First-principles data

Within DFT-PBEsol, the solute W on the (111) surface of Cu (space group Fm-3m) (stepped (557) without reconstruction, close-packed A step with fourfold microfacet, 12.4 Å terrace width, 7.6 Å of step per W) (remark: not checked against measurements) is found to have a step-edge binding energy Eb (most favourable terrace site to most favourable step site, positive for attraction to the step) of 0.27 eV, a ΔE_step per unit step length (W, terrace → step) of -36 meV/Å, a log₁₀(θ_step/θ_terrace) for the most favorable step and terrace sites in the dilute Boltzmann limit at 25 °C of 4.6, a log₁₀(θ_step/θ_terrace) for the most favorable step and terrace sites in the dilute Boltzmann limit at 200 °C of 2.9 and a log₁₀(θ_step/θ_terrace) for the most favorable step and terrace sites in the dilute Boltzmann limit at 400 °C of 2.0.